Q: What does GGA-PBEsol give for alpha-Bi<sub>2</sub>O<sub>3</sub> (at 10 GPa)?
A: The ε<sub>s</sub> is 31.7.
As measured, Bi2O3 (P21/c) at ambient pressure has a static permittivity of 40.